Computed values

| crystal | space group | system | functional | remark | result |
|---|---|---|---|---|---|
| CoSc3N | Pm-3m | - | SCAN | - | theoretical Eg 0.00 eV |
| Au3SnBi2 | I4/mmm, no. 139 | - | HSE12s | without LO-TO splitting | top zone-centre optical mode 117 1/cm |
| Cs2TiBr4Cl2 | I4/mmm, no. 139 | - | DFT-LDA | - | theoretical minimum direct band gap 1.405 eV |
| NbPt3 | Pm-3m | - | DFT (PBEsol) | - | lowest q = 0 optical phonon frequency ν_opt (minus sign if imaginary) 107.2 1/cm |
| PdSnF6 | R-3, no. 148 | - | r2SCAN meta-GGA | - | enthalpy of formation -2.08 eV/atom |
| La2Pt4ZnAg3 | C222 | +2% biaxial strain in the (100) plane | TM | - | near-Fermi-level density of states (DOS, window half-width ≈ 0.2 eV) 0.374 states/eV per atom |
| LiScNiSi | F-43m, no. 216 | - | HSE06 hybrid DFT | - | unit-cell edge length a 5.937 Å; mass density 4.401 g/cc; mean nearest-neighbour distance 2.571 Å; shortest Si–X distance (X in the first shell) 2.571 Å; longest Si–X distance (X = first-shell neighbor) 2.571 Å |
| TaMoSe2Te2 | P3m1, no. 156 | -0.8% (0001) biaxial strain | rVV10 | - | lowest q = 0 optical phonon frequency ν_opt (minus sign if imaginary) 18.98 1/cm |